Computed values

We ran r2SCAN+rVV10 on monoclinic TiPoI8 (C2) and found that its magnetic moment per atom is 0.00 μ_B/atom.

We ran GGA-PBE on rhombohedral lead hafnate (PbHfO3) (R-3) and found that its magnetic moment per atom is 0.00 μ_B/atom.

We ran r2SCAN+rVV10 on tetragonal Fe2RaSe4 (I4/m) and found that its magnetic moment per atom is 0.00 μ_B/atom.

When LaRhIrSnGe (P4/nmm) is calculated with r2SCAN meta-GGA, the magnetic moment per atom is 0.00 μ_B/atom.

We ran r2SCANh on monoclinic WMgLi4O6 (C2) and found that its magnetic moment per atom is 0.00 μ_B/atom.

When YRhGa (Pnma) is calculated with GGA-PBE, the magnetic moment per atom is 0.00 μ_B/atom.

When monoclinic aluminum metaborate (AlB3O6) (C2/c) is calculated with GGA-PBE, the magnetic moment per atom is 0.00 μ_B/atom.

We ran r2SCAN meta-GGA on SrMg2CrN4 (I-42m) and found that its magnetic moment per atom is 0.00 μ_B/atom.